Calculated properties

PBE gives HfZrSe4 in Pc an average distance from the Se site to the atoms in its nearest-neighbour shell of 2.763 angstrom.
PBE gives Sb<sub>4</sub>GaVSe<sub>10</sub> in Cm an average distance from the Se site to the atoms in its nearest-neighbour shell of 2.605 angstrom.
PBEsol gives KInH<sub>2</sub>Se<sub>2</sub> in Pm an average distance from the Se site to the atoms in its nearest-neighbour shell of 1.500 angstrom.